Computed values

Formula  Case  Method  Remark  Defect formation energy at the boundary minus that of the same defect in bulk CoSi [eV]
diffusion of the Si vacancy along the coincidence interface of B20 CoSi(001) with N-terminated TiN(111)  periodic interface cell with 6:15 surface cells, 0° between the lattices, TiN strain 1.5% × -2.4%  PBEsol  the same calculation in r2SCAN missed its lab check; an idealized interface; not relaxed in its magnetic state; the interface was relaxed in a higher electronic state  -1.22